Calculated properties

r2SCAN gives In4SnSiO10 (Amm2) a hole mass (harmonic mean over directions) of 2.747 m_e.

PBE+D3(BJ) gives orthorhombic Cd2Mg3S8Zn3 (#35) a hole mass (harmonic mean over directions) of 0.497 m_e.

LDA predicts that orthorhombic O9Pb3Ti2Zr (#65) (remark: doubtful) has a hole mass (harmonic mean over directions) of 0.482 m_e.

PBEsol gives monoclinic Y2GeO5 (yttrium oxyorthogermanate) (#15) (remark: doubtful) a hole mass (harmonic mean over directions) of 1.994 m_e.

GLLB-SC gives Mo4S4SeTe3 (Cm) (-0.8% biaxial strain in the (100) plane) (remark: doubtful) a hole mass (harmonic mean over directions) of 1.391 m_e.

LDA predicts that trigonal Mo2Se7TeW2 (#156) has a hole mass (harmonic mean over directions) of 1.234 m_e.

PBE gives rhombohedral GaIn2O6Sc (#146) (applied [11-20]–[0001] shear of +3.6%) (remark: doubtful) a hole mass (harmonic mean over directions) of 2.019 m_e.

r2SCAN predicts that AlBN2 (R3m) (+2% biaxial strain in the (0001) plane, other dimensions held) (remark: doubtful) has a hole mass (harmonic mean over directions) of 0.634 m_e.

LDA (VWN) predicts that trigonal BrCl2K3 (#164) (+2% (0001) biaxial strain, out-of-plane dimension fixed) has a hole mass (harmonic mean over directions) of 1.398 m_e.

PBE predicts that rhombohedral O6Sc2Zn3 (#160) has a hole mass (harmonic mean over directions) of 1.096 m_e.

PBEsol predicts that tetragonal ZrGeO4 (zirconium germanate) (#125) (remark: doubtful) has a hole mass (harmonic mean over directions) of 3.119 m_e.

PW91 gives cubic boron arsenide (#216) a hole mass (harmonic mean over directions) of 0.233 m_e.

PBE gives cubic K2NiF6 (potassium hexafluoronickelate(IV)) (#225) (remark: doubtful) a hole mass (harmonic mean over directions) of 8.143 m_e.

PBE predicts that orthorhombic GeHfO8Ti2 (#44) (with the lattice vectors of HfSn2GeO8) has a hole mass (harmonic mean over directions) of 2.163 m_e.

PBEsol predicts that SnSiO4 (F-43m) (at 1 GPa) (remark: doubtful) has a hole mass (harmonic mean over directions) of 2.515 m_e.

RPBE gives monoclinic GaN2Sc (#8) (remark: doubtful) a hole mass (harmonic mean over directions) of 0.789 m_e.

PBEsol predicts that MgZnO2 (Ima2) (+1.5% uniaxial strain along [010]) has a hole mass (harmonic mean over directions) of 0.775 m_e, an energy relative to the unstrained cell of 0.874 meV/atom and a uniaxial stress, positive in tension of 1.643 GPa.

LDA gives tetragonal InN2Sc (#122) a hole mass (harmonic mean over directions) of 1.569 m_e.

PBEsol gives tetragonal AlSe4V (#82) (remark: doubtful: the gap is so narrow that the bands may be inverted) a hole mass (harmonic mean over directions) of 0.557 m_e.

rVV10 predicts that cubic Al3N4Sc (#215) (with the lattice vectors of GaAl3N4) has a hole mass (harmonic mean over directions) of 1.984 m_e.

optB88-vdW predicts that trigonal Hf3S4Se2 (#164) has a hole mass (harmonic mean over directions) of 0.314 m_e.

LDA gives rhombohedral Na2NbO6Ta (#148) (remark: doubtful) a hole mass (harmonic mean over directions) of 3.759 m_e.

r2SCAN predicts that orthorhombic CsFeS2 (#71) (ε = +1.5% along [010], all other strain components zero) has a hole mass (harmonic mean over directions) of 1.444 m_e, a largest spin moment on one atom of 3.275 μB, an energy relative to the unstrained cell of 0.786 meV/atom and a uniaxial stress, positive in tension of 0.541 GPa.

r2SCAN gives AuBiNF (P3m1) a hole mass (harmonic mean over directions) of 1.433 m_e.

PBEsol gives Pb2AlNbO6 (Amm2) a hole mass (harmonic mean over directions) of 0.456 m_e.

vdW-DF-cx gives tetragonal Si9Sn (#119) (remark: doubtful: the gap is so narrow that the bands may be inverted) a hole mass (harmonic mean over directions) of 0.208 m_e.

PBEsol gives monoclinic HfO8Ti2Zr (#6) (remark: doubtful) a hole mass (harmonic mean over directions) of 2.696 m_e.

PBEsol gives orthorhombic ZnIn2Se4 (zinc indium selenide) (#39) ((001) plane strained biaxially by +1.2%) a hole mass (harmonic mean over directions) of 0.335 m_e, an energy relative to the unstrained cell of 1.091 meV/atom and a mean in-plane stress, positive in tension of 0.570 GPa.

PBEsol gives hexagonal AlInO5Zn2 (#194) a hole mass (harmonic mean over directions) of 1.278 m_e.

rev-vdW-DF2 predicts that trigonal Mo3Se6Te2W (#156) (+2% axial strain in the [1-100] direction) has a hole mass (harmonic mean over directions) of 1.125 m_e, an energy relative to the unstrained cell of 3.921 meV/atom and a uniaxial stress, positive in tension of 2.945 GPa.

r2SCAN gives InYAlN3 (P21) a hole mass (harmonic mean over directions) of 1.892 m_e.

PBEsol predicts that orthorhombic MoO6W (#35) (initial structure: Cmm2, variant 1) (remark: doubtful) has a hole mass (harmonic mean over directions) of 1.779 m_e.